DFT results

* BaV3O8 (P21/m), F substituting for O (site 3 of 6), 1 in 32: hybrid DFT (HSE06) (remark: doubtful) computed largest energy gap near the Fermi level 2.449 eV